Calculated properties

formula	space group	method	states at the Fermi level [per eV per atom]
orthorhombic RbPtUSe3	Cmcm	r²SCAN+rVV10	0.43